At the GGA-PBEsol level, InGa₃Al₂ [P4/mmm, tetragonal] shows an elastic shear modulus of 5 GPa and an elastic modulus (E) of 14 GPa.
According to r2SCAN meta-GGA, Hf₂ReB₂ [P4/mbm, tetragonal] has an elastic shear modulus of 181 GPa and an elastic modulus (E) of 435 GPa.
At the r²SCAN+rVV10 level, Ba₄PdAs₂ [I-42d, tetragonal] shows an elastic shear modulus of 18 GPa and an elastic modulus (E) of 46 GPa.
At the r2SCAN meta-GGA level, MgGaON [Pca2₁, orthorhombic] shows an elastic shear modulus of 74 GPa and an elastic modulus (E) of 191 GPa.
According to r²SCAN+U, Ba4SrFeOs2O12 [R-3m] has an elastic shear modulus of 61 GPa and an elastic modulus (E) of 157 GPa.
According to r²SCAN+rVV10, Rb4Li6Mg5H7F13 [Pmmm] has an elastic shear modulus of 47 GPa and an elastic modulus (E) of 112 GPa.
According to GGA-PBEsol, ZnIn22SnO32 [P-42m] has an elastic shear modulus of 36 GPa and an elastic modulus (E) of 100 GPa.
According to r2SCAN meta-GGA, Mn₄N₃ [I4/mmm, tetragonal] has an elastic shear modulus of 101 GPa and an elastic modulus (E) of 245 GPa.